Calculated properties

According to transition-state theory with Eckart tunneling on PBE0-D3(BJ)//ωB97X-D3(BJ), SiI3OCH3 + HI → SiI4 + CH3OH (gas-phase protonolysis) (remark: the same calculation in ωB97M-V missed its lab check on rates) has a decadic logarithm of the reaction rate constant in cm³ per molecule per second at 100 °C in the high-pressure limit of -26.9, a decadic logarithm of the reaction rate constant in cm³ per molecule per second at 200 °C in the high-pressure limit of -24.2, a decadic logarithm of the reaction rate constant in cm³ per molecule per second at 300 °C in the high-pressure limit of -22.5 and a decadic logarithm of the reaction rate constant in cm³ per molecule per second at 400 °C in the high-pressure limit of -21.2.
According to DD-PBE0 on HSE06 geometries, the Mn–Mg complex (Mn_Ga–Mg_Ga) in hexagonal gallium mononitride (charge 0, spin 3/2, about Cs symmetry, nucleus: Ga with 4 N at 1.94 to 1.95 Å, 3.22 Å from the atom with the most spin, mean of 2 alike) (remark: the isotropic part lacks core polarization) has an A_iso(⁶⁹Ga) of 19.8 MHz and a b(⁶⁹Ga) (axial hf term, A∥ = a + 2b) of 1.68 MHz.